polar Pca2₁ phase of HfO2 with 3.12 cat.% Sr and compensating vacancies on 1.56% of O sites, (111) film with εxx = εyy = +3% in the film plane, one quasirandom Hf31SrO63 supercell, monodomain, index 1 for the long axis, index 3 for the polarization direction relative to fluorite
functional: DFT (PBEsol)
remark: not checked against measurements
stiffness matrix element C44: 69 GPa
stiffness matrix element C55: 39 GPa
stiffness matrix element C66: 83 GPa

Pca2₁ ZrO2 with 6.25% Ce on the cation sites, (001) film with εxx = εyy = +1% in the film plane, one quasirandom Zr30Ce2O64 supercell, monodomain, index 1 for the long axis, index 3 for the polarization direction relative to fluorite
functional: DFT-LDA
remark: not checked against measurements
stiffness matrix element C44: 82 GPa
stiffness matrix element C55: 82 GPa
stiffness matrix element C66: 114 GPa

polar Pca2₁ phase of ZrO2 with 12.5 cat.% Fe and compensating vacancies on 3.12% of O sites, no applied stress, random alloy modelled by one Zr28Fe4O62 SQS, single-domain, axis convention: 1 the longest axis, 3 parallel to P on the fluorite-referenced branch
functional: DFT-LDA
remark: not checked against measurements; the gap is narrow, which makes responses unsure
stiffness matrix element C44: 64 GPa
stiffness matrix element C55: 55 GPa
stiffness matrix element C66: 82 GPa

polar Pca2₁ HfO2 with cation-site fractions of 6.25% Sc and 3.12% W, no applied stress, random alloy modelled by one Hf29Sc2WO64 SQS, single-domain, axis convention: 1 the longest axis, 3 parallel to P on the fluorite-referenced branch
functional: r2SCAN+rVV10
remark: not checked against measurements
stiffness matrix element C44: 96 GPa
stiffness matrix element C55: 95 GPa
stiffness matrix element C66: 137 GPa